compound; symmetry; functional; mean electron effective mass [electron masses]
Cs2InScH6; #225; DFT (PBEsol); 0.79